Computed values

amorphous Si36N22C28H54 (SiCN:H, [H] = 39 at.%), reaction Si-C + CH3OH → Si-OCH3 + H-C of one molecule with one Si-C bond, transition state for one representative 1.9 Å Si–C bond, attacked Si coordinated by 1 N and 3 C, leaving C by 1 H and 3 Si at 104°, 110° and 121° to that bond; r²SCAN+rVV10 (remark: the glass is a bond-switching model); Bader charge of the attacked Si 2.87 e; Bader charge of the leaving C -1.78 e; Bader charge of the molecule's O -1.31 e; Bader charge of the transferred H 0.27 e
OSG (SiCOH) with two methyl groups per three Si atoms (modeled as Si27C18O45H54), reaction Si-O + HF → Si-F + H-O of one molecule with one Si-O bond, one 1.64 Å bond screened for a low transition-state energy, first shell of attacked Si: 3 O and 1 C, of leaving O: 2 Si at 127° from the bond, results at the product geometry; r²SCAN+rVV10 (remark: the glass is a bond-switching model); Bader charge of the attacked Si 3.16 e; Bader charge of the leaving O -1.49 e; Bader charge of the molecule's F -0.86 e; Bader charge of the transferred H 0.68 e